According to MGGAC, HfTaW6S12Se4 (Imm2) (at 2 GPa) has a near-Fermi-level density of states (DOS, window half-width ≈ 0.4 eV) of 0.157 states/eV per atom.
At the PBE0 level, ordered MgS0.6Se0.4 (Cm, no. 8) shows a calculated Eg of 4.6 eV.
At the PET-OMat-S (machine-learned potential) level, Rh5MgAl4 (P4/mmm, no. 123) shows a ΔEf of -1.0 eV/atom.
At the rVV10 level, Cr3W6Mo2 (C2/m) shows a near-Fermi-level density of states (DOS, window half-width ≈ 0.4 eV) of 0.728 states/eV per atom.